DFT results

Compound, Case, Method, Remark, Work function [eV]
BaTiNiAs2, "(100) film, about 12 Å thick, with Ta for the outermost Ti", DFT-r2SCAN, doubtful, 3.6
Cr5Mn, "(100)-oriented film, thickness ≈ 13 Å, indexed as {100} in the underlying cubic cell, Ti substituted for the outermost Cr", DFT-PBEsol, -, 4.2